silver zinc aluminum selenide AgZnAlSe3 (#8)
functional: vdW-DF-cx
remark: doubtful: it includes the strain energy of another functional's geometry
formation energy: -0.6 eV/atom

Mg2NiAg (Fm-3m)
functional: DFT (r2SCAN)
formation energy: -0.1 eV/atom

intermetallic NiNbAl2 (#123)
functional: r2SCAN+rVV10
formation energy: -0.4 eV/atom

lithium sodium hafnium telluride Li2Na2HfTe4 (#21)
functional: PET-OMat-S (machine-learned potential)
formation energy: -0.8 eV/atom

intermetallic ScHfAu4 (#123)
functional: r2SCAN+SOC
formation energy: -0.8 eV/atom

SnSiC3 (R-3m)
functional: rVV10
formation energy: 0.8 eV/atom

stannite Ag2ZnSnTe4
functional: r2SCAN+D3(BJ)-ATM
formation energy: -0.2 eV/atom

Y2ZnSb4 (P-4m2)
functional: PET-OMAD-S (machine-learned potential)
formation energy: -0.7 eV/atom